compound  case  functional  remark  adsorption energy (negative if bound) [eV]
BCl3 adsorbed on an amorphous SiO2 surface carrying 4.1 F per nm²  intact molecule, surface coverage 0.69 nm^-2  ωB97M-V//r²SCAN+rVV10  not checked against measurements; one small patch, and a learned potential made the glass; the surface is metastable, as it has a lower form; at best metastable, as a reacted form is lower in r2SCAN+rVV10  -0.54